Simulation summary

Q: What does PBEsol give for monoclinic Y2Hf2O7 (yttrium hafnate) (space group C2/m, no. 12)?
A: The formation energy per atom is -3.60 eV per atom.

Task: estimate the PBEsol result for monoclinic CdTa2O6 (cadmium metatantalate) (space group C2/m, no. 12).
Answer: formation energy per atom -2.51 eV per atom

Measurements on TiS (P63/mmc) find a formation enthalpy of -271.96 kJ/mol (NiAs type, 298 K).
Q: What does PBEsol give for TiS (space group P63/mmc)?
A: The formation energy per atom is -1.61 eV per atom.

Q: What does PET-OMAD-S (machine-learned potential) give for hexagonal BaCdPb (space group P63/mmc, no. 194) (remark: doubtful: it relaxed to a cell whose proportions differ from the given one's by over 8%)?
A: The formation energy per atom is -0.45 eV per atom.

Task: estimate the r2SCAN+SOC result for cubic MoSnW6 (space group Pm-3, no. 200).
Answer: formation energy per atom 0.31 eV per atom

Q: What does vdW-DF give for orthorhombic Al2GaMo3Sb3 (space group Fmm2, no. 42)?
A: The formation energy per atom is 0.09 eV per atom.

Task: estimate the optPBE-vdW result for orthorhombic CN3VW3 (space group Amm2, no. 38).
Answer: formation energy per atom -0.49 eV per atom

Q: What does PET-OMat-S+D3(BJ) (machine-learned potential) give for cubic H6IrKNaRb (space group F-43m, no. 216)?
A: The formation energy per atom is -0.35 eV per atom.

Task: estimate the PET-OMAD-S (machine-learned potential) result for cubic AlLiScZn (space group F-43m, no. 216).
Answer: formation energy per atom -0.30 eV per atom

Task: estimate the r2SCAN result for monoclinic BiS3Sc (space group P21/m, no. 11).
Answer: formation energy per atom -1.32 eV per atom

Q: What does r2SCAN give for trigonal HgMg2P2 (space group P3m1, no. 156)?
A: The formation energy per atom is -0.41 eV per atom.

Q: What does HSE06 give for trigonal IrKS2 (space group P-3m1, no. 164) (remark: doubtful: it includes the strain energy of another functional's geometry)?
A: The formation energy per atom is -0.88 eV per atom.

Task: estimate the PET-OMat-S (machine-learned potential) result for cubic HfIrLiPb (space group F-43m, no. 216).
Answer: formation energy per atom -0.46 eV per atom

Task: estimate the PBEsol result for tetragonal AgGe2Ta (space group P4/nmm, no. 129).
Answer: formation energy per atom -0.10 eV per atom

Task: estimate the r2SCAN result for monoclinic Co2Na3O6Ti (space group C2/m, no. 12).
Answer: formation energy per atom -2.05 eV per atom

Task: estimate the rVV10 result for orthorhombic Al2Co6InZr3 (space group Immm, no. 71) (remark: doubtful: it includes the strain energy of another functional's geometry).
Answer: formation energy per atom -0.44 eV per atom

Task: estimate the SevenNet-0 (machine-learned potential) result for tetragonal CoNi2Sc3 (space group P4/mmm, no. 123).
Answer: formation energy per atom -0.49 eV per atom

Q: What does r2SCAN give for tetragonal AgGe2SrZn (space group I-4m2, no. 119)?
A: The formation energy per atom is -0.40 eV per atom.

Task: estimate the SG4 result for tetragonal AuPtTi (space group P4/nmm, no. 129).
Answer: formation energy per atom -0.73 eV per atom

Q: What does HSE06 give for orthorhombic Al3Cu2NiScY2 (space group Amm2, no. 38)?
A: The formation energy per atom is -0.55 eV per atom.

Task: estimate the PET-OMat-S (machine-learned potential) result for Mg3SnS4 (space group P4/mmm).
Answer: formation energy per atom -1.09 eV per atom

Q: What does r2SCAN+rVV10 give for orthorhombic Hf2In3Zr (space group Cmmm, no. 65) (remark: doubtful: it includes the strain energy of another functional's geometry)?
A: The formation energy per atom is -0.33 eV per atom.

Q: What does TM give for monoclinic AlPS2Se2 (space group C2, no. 5)?
A: The formation energy per atom is -0.50 eV per atom.

Q: What does PBEsol+D3(BJ) give for rhombohedral Br6Cu2Sn (space group R-3, no. 148)?
A: The formation energy per atom is -0.70 eV per atom.

Task: estimate the HSE06 result for orthorhombic Al2CuIr (space group Cmme, no. 67) (remark: doubtful: it includes the strain energy of another functional's geometry).
Answer: formation energy per atom -0.80 eV per atom

Task: estimate the r2SCAN result for cubic Al8CuPt3 (space group Pm-3m, no. 221).
Answer: formation energy per atom -0.78 eV per atom

Task: estimate the LDA result for orthorhombic AlSbO4 (aluminum antimonate) (space group Cmcm, no. 63) (remark: doubtful: it includes the strain energy of another functional's geometry).
Answer: formation energy per atom -2.23 eV per atom

Q: What does MACE-MPA-0 (machine-learned potential) give for hexagonal AlAsC2Hf4 (space group P-6m2, no. 187)?
A: The formation energy per atom is -0.86 eV per atom.

Task: estimate the HSE06 result for Hg2Be3S4Se (space group R3m) (remark: doubtful: it includes the strain energy of another functional's geometry).
Answer: formation energy per atom -0.59 eV per atom

Task: estimate the OFR2 result for tetragonal AgCaSi2Zn (space group I-4m2, no. 119).
Answer: formation energy per atom -0.33 eV per atom

Q: What does PBEsol give for trigonal Ba2BrH3 (space group P-3m1, no. 164)?
A: The formation energy per atom is -1.07 eV per atom.

Q: What does r2SCAN give for monoclinic BiCsKScTe4 (space group P2/m, no. 10)?
A: The formation energy per atom is -1.10 eV per atom.